DFT results

crystal & symmetry & case & method & remark & highest zone-center phonon frequency [cm-1] \\
\hline
Na₆SbBi & P6̄m2 & uniaxial [11̄00] strain of +1% & PET-MAD-S 1.6 (machine-learned potential) & without LO-TO splitting & 199 \\